First-principles data

AM05 predicts that neutral antisite Mo on the Co sublattice in TaMoRh3Co3 in P-6m2 (24 atoms per supercell) has a density of states within about 0.4 eV of the Fermi energy of 0.983 states/eV per atom, a spin polarization near the Fermi level of -5.05 %, a net spin magnetization integrated over the cell of 3.246 μ_B and a largest on-site spin moment of 0.496 μ_B.
r2SCAN+D3(BJ) predicts that the (111) surface of L12 TaRh3 in Pm-3m (13.3 Å film) has a WF of 4.98 eV.
rVV10 predicts that a Hg dopant on a Ga site in TiCoPdGa in F-43m (1 in every 8 substituted) has a density of states within about 0.4 eV of the Fermi energy of 0.827 states/eV per atom, a spin polarization near the Fermi level of -6.93 % and a largest on-site spin moment of 0.751 μ_B.
HSE06 gives S substituting for O in BaWO4 in C2/c (1 in 16) a substitutional energy of 2.99 eV.